First-principles data

compound	space group	functional	result
cubic TaRuRhGa	F-43m	r2SCAN	E_f -0.58 eV atom⁻¹
rhombohedral ordered Ge0.2Si0.8C	R3m	LDA	calculated minimum vertical band gap 2.736 eV
tetragonal Ta3Mo2Co	P4/mmm	mBEEF	E_f -0.14 eV atom⁻¹
MgGeAs2	Pna21	HSE06	density 4.131 g/cm^3; average nearest-neighbor distance ⟨d_NN⟩ 2.470 Å; a 7.028 Å; b 8.384 Å; unit-cell parameter c 6.735 Å; average distance between Mg and its 4 nearest neighbours 2.623 Å